First-principles data

NbTeSCl$_{2}$ (Cm, No. 8) by r²SCAN+rVV10 => energy barrier for interlayer sliding 4.18 meV/Å^2
HfMoO$_{4}$(SeO$_{3}$) (P1, No. 1) by r²SCAN+D4 => energy barrier for interlayer sliding 6.57 meV/Å^2, interlayer slip barrier (harder-to-shear interface if there are two) 6.57 meV/Å^2
As₂TeSeS (P1) by r²SCAN+D4 => energy barrier for interlayer sliding 2.82 meV/Å^2, interlayer slip barrier (harder-to-shear interface if there are two) 2.82 meV/Å^2